Calculated properties

Calculations on thiophene adsorbed on bare Rh(111) (coverage 1.01 per nm², intact) with r2SCAN+rVV10 (remark: this method missed its lab check; at best metastable, as a reacted form is lower in r2SCAN+rVV10) yield an energy of adsorption, negative when adsorption is favorable of -2.99 eV.
With DFT (PBEsol), we obtain for interstitial Be in ZnGaInO4 (#10) (cation-ordered cell, lowest-energy image of the migration path) (remark: a rival form or path lies close; not checked against measurements) a relaxation volume of the defect with charge +2, electron chemical potential at the VBM of 10.4 Å^3 and a relaxation volume for q = +2, EF at the CBM of 17.1 Å^3.